Computed values

In₃Sc₄N₇ (space group R-3m) (R-3m configuration, 43% heteroatomic pairs) was studied in DFT (PBEsol), where its energy relative to the R-3m order with 14% unlike pairs equals 17.84 meV/atom.